Calculated properties

formula, case, theory, remark, +1/0 CTL relative to the Si₀.₂₅Ge₀.₇₅ VBM [eV]
interstitial H near the interface of SiO2 on relaxed Si0.25Ge0.75(001), "1.8 Å from interface 2 toward the Si₀.₂₅Ge₀.₇₅ bulk, bonded to 1 Ge and 1 Si when q = +1, to 1 Si when q = -1", TASK, one site in one model; a metastable level in HSE06; the same calculation in HSE06 missed its lab check, 0.01